First-principles data

Compound; Space group; Case; Theory; Remark; Average κL at 600 K (MLIP, BTE) [W/(m·K)]; Lattice thermal conductivity along the most conductive direction at 600 K from the Boltzmann transport equation with a machine-learned potential [W/(m·K)]; Lattice thermal conductivity along the least conductive direction at 600 K (BTE, machine-learned potential) [W/(m·K)]; κL anisotropy (max/min) at 600 K from the phonon BTE with an ML potential; MLIP-BTE average κ_lat at 600 K with no isotope scattering [W/(m·K)]; Phonon thermal conductivity along a at 600 K from the BTE with MLIP force constants [W/(m·K)]
chromous orthosilicate (Cr2SiO4); #70; temperature: 600; Boltzmann equation in PET-OMat, on a structure that the potential relaxed and DFT didn't; without scattering by spins; 2.74; 4.17; 1.43; 2.91; 2.75; 2.63